Simulation summary

formula  symmetry  method  theoretical energy band gap [eV]
monoclinic C₁₀F₈N₂  P2₁/c  evGW0@r2SCAN  5.99